Simulation summary

| formula | space group | case | measured | functional | result |
|---|---|---|---|---|---|
| marcasite-type OsP2 | - | uniaxial [010] strain of +1.6% | - | GGA-PBEsol | lowest zone-centre optic mode frequency (negative when imaginary) 154.2 cm^-1 |
| GeSi2 | Imm2 | - | - | DFT-LDA | lowest zone-centre optic mode frequency (negative when imaginary) 105.5 cm^-1 |
| BaSO3 | P2_1/m | - | - | GGA-PBEsol | lowest zone-centre optic mode frequency (negative when imaginary) 77.16 cm^-1; average ε∞ 3.231; isotropically averaged refractive index n(λ → ∞) 1.798 |
| TaFeSb | F-43m | lattice fixed to that of VFeSb | - | MACE-MPA-0 (machine-learned potential) | lowest zone-centre optic mode frequency (negative when imaginary) 161.4 cm^-1 |
| SnPbO2 | P4mm | -4.5% biaxial strain in the (001) plane | - | r2SCAN+rVV10 | lowest zone-centre optic mode frequency (negative when imaginary) 106.3 cm^-1 |
| SnGeSi6 | R3m | (0001) in-plane biaxial strain of +3.6% | - | SevenNet-0 (machine-learned potential) | lowest zone-centre optic mode frequency (negative when imaginary) 102.0 cm^-1 |
| SiO2 | Pna21 | - | SiO2 (amorphous): electronic permittivity = 2.13; SiO2 (amorphous, fused silica): refractive index = 1.45 (visible) | GGA-PBEsol | lowest zone-centre optic mode frequency (negative when imaginary) 92.50 cm^-1; average ε∞ 2.230; isotropically averaged refractive index n(λ → ∞) 1.493 |
| TeMoO6 | Cmcm | - | - | PET-MAD-S 1.6 (machine-learned potential) | lowest zone-centre optic mode frequency (negative when imaginary) -218.1 cm^-1 |